DFT results

Within r²SCAN, from the optical spectrum, Ta3TiS8 (P-3m1, trigonal) is found to have a plasma frequency of the Drude term of 3.89 eV.

Within rev-vdW-DF2, GaBS2 (P3m1) is found to have a computed energy band gap of 1.3 eV.

D03 YMg3 (Fm-3m) was studied in r2SCAN meta-GGA, where its heat of formation equals -0.1 eV per atom.

Li2ZnGeTe4 (I-4) was studied in r²SCAN+rVV10, where its net spin moment equals 0.0 μB per atom.